Simulation summary

hybrid DFT (HSE06) run on wurtzite ZnO alloyed with Sr at 25% of the cation sites, relaxed lattice parameters and positions (zero stress), one Zn36Sr12O48 SQS, no configurational averaging (remark: not checked against measurements) finished: longitudinal sound speed along c at open circuit = 5.59 km/s
DFT (LDA) run on wurtzite AlN alloyed with Zn and Hf at 16.7% and 16.7% of the cation sites, respectively, (0001) epitaxial film, -1% biaxial strain, alloy modeled by one Al32Zn8Hf8N48 SQS (remark: not checked against measurements) finished: longitudinal sound speed along c at open circuit = 7.58 km/s
hybrid DFT (HSE06) run on wurtzite AlN alloyed with Ca and Ta at 33.3% and 16.7% of the cation sites, respectively, relaxed lattice parameters and positions (zero stress), one Al24Ca16Ta8N48 SQS, no configurational averaging finished: longitudinal sound speed along c at open circuit = 6.03 km/s
DFT (r2SCAN) run on wurtzite Al0.75Sc0.25N with Mg on 8.33% of the cation sites and Hf on 8.33% of the cation sites, stress-free, one quasi-random Al28Sc12Hf4Mg4N48 cell finished: longitudinal sound speed along c at open circuit = 7.85 km/s
hybrid DFT (HSE06) run on wurtzite AlN with Gd on 16.7% of the cation sites, stress-free, one quasi-random Al40Gd8N48 cell finished: longitudinal sound speed along c at open circuit = 8.46 km/s
DFT (r2SCAN) run on wurtzite Al0.67Sc0.33N with C on 4.17% of the anion sites and O on 4.17% of the anion sites, stress-free, one quasi-random Al32Sc16C2N44O2 cell finished: longitudinal sound speed along c at open circuit = 8.85 km/s
DFT (r2SCAN) run on wurtzite AlN alloyed with Sc at 25% of the cation sites, (0001) epitaxial film, -2% biaxial strain, alloy modeled by one Al36Sc12N48 SQS (remark: not checked against measurements) finished: longitudinal sound speed along c at open circuit = 9.81 km/s
DFT (PBEsol) run on wurtzite-type Zn0.67Mg0.33O containing Y at 4.17% of cation sites and charge-balancing cation vacancies at 2.08% of cation sites, relaxed lattice parameters and positions (zero stress), one Zn29Mg16Y2O48 SQS, no configurational averaging (remark: not checked against measurements) finished: longitudinal sound speed along c at open circuit = 6.33 km/s
DFT (LDA) run on wurtzite AlN alloyed with B at 4.17% of the cation sites, (0001) epitaxial film, +1% biaxial strain, alloy modeled by one Al46B2N48 SQS (remark: not checked against measurements) finished: longitudinal sound speed along c at open circuit = 10.83 km/s
DFT (r2SCAN) run on wurtzite AlN with 12.5% Mg on the cation sublattice compensated by V_N on 4.17% of N sites, relaxed lattice parameters and positions (zero stress), one Al42Mg6N46 SQS, no configurational averaging finished: longitudinal sound speed along c at open circuit = 10.35 km/s
DFT (PBEsol) run on wz-GaN:Sc (41.7 at.% of cations) with Sc in unbroken [0001] columns, Ga28Sc20N48 periodic cell, no epitaxial constraint, relaxed lattice (remark: not checked against measurements) finished: longitudinal sound speed along c at open circuit = 6.90 km/s
hybrid DFT (HSE06) run on wurtzite-type AlN containing 8.33 at.% substitutional phosphorus on an anion basis, Al48P4N44 periodic cell, no epitaxial constraint, relaxed lattice finished: longitudinal sound speed along c at open circuit = 10.94 km/s
r2SCAN+rVV10 run on Si,C-codoped wurtzite Al0.75Sc0.25N with 2.08% of the cation sites occupied by Si and 2.08% of the anion sites by C, relaxed lattice parameters and positions (zero stress), one Al35Sc12SiCN47 SQS, no configurational averaging finished: longitudinal sound speed along c at open circuit = 9.36 km/s
DFT (PBEsol) run on wurtzite AlN alloyed with Lu at 16.7% of the cation sites, (0001) epitaxial film, +1% biaxial strain, alloy modeled by one Al40Lu8N48 SQS (remark: not checked against measurements) finished: longitudinal sound speed along c at open circuit = 7.79 km/s
DFT (PBEsol) run on wurtzite Al0.83Sc0.17N alloyed with Lu at 2.08% of the cation sites, relaxed lattice parameters and positions (zero stress), one Al39Sc8LuN48 SQS, no configurational averaging finished: longitudinal sound speed along c at open circuit = 9.16 km/s
r2SCAN+rVV10 run on wurtzite AlN alloyed with Ca and Si at 16.7% and 16.7% of the cation sites, respectively, (0001) epitaxial film, +2% biaxial strain, alloy modeled by one Al32Ca8Si8N48 SQS (remark: not checked against measurements) finished: longitudinal sound speed along c at open circuit = 9.57 km/s